Calculated properties

formula; space group; system; functional; remark; result; experimental value
monoclinic ordered Ga₀.₈₇₅Al₀.₁₂₅As; Pm, monoclinic; V_As⁰ center (site 6 of 6), 32-atom supercell, referenced to the pure elements; r2SCAN+D4; doubtful: it includes the strain energy of another functional's geometry; ΔEf 3.91 eV; -
monoclinic Cd₆S₃Se₂Te; Cm, monoclinic; V_S⁰ center (site 1 of 3), 36-atom supercell, referenced to the pure elements; DFT-LDA; doubtful; ΔEf 2.78 eV; -
trigonal SnO₂; P3̄m1, trigonal; -; PBE+D3(BJ); -; enthalpy of formation -1.49 eV atom⁻¹; SnO2 (rutile, P42/mnm): formation enthalpy = -138.8 kcal/mol
orthorhombic ordered GeSe₀.₇₅Te₀.₂₅; Cmc2₁, orthorhombic; 2D slab, 2 monolayers; LAK; -; calculated energy gap 0.79 eV; -
orthorhombic W₂MoSi₆; C222, orthorhombic; (001) face, slab thickness = 6.6 Å; HSE; -; electron work function 4.43 eV; -
Cs4NBr; P-43m; -; PBE0; -; calculated energy gap 0.52 eV; -
W2Se3S; Cm; sheet, 1 layer; r2SCAN+D3(BJ); -; valence band maximum below the vacuum level 5.42 eV; -
trigonal Pb₂SnSe₃; P3̄m1, trigonal; (112̄0) face, slab thickness = 8.6 Å; vdW-DF-cx; -; valence band maximum below the vacuum level 4.49 eV; -